Computed values

PBE+D3(BJ) run on SnPtS4 (space group P2/m, No. 10), ultrathin sheet, number of layers: 4 finished: cleavage energy = 0.45 J/m2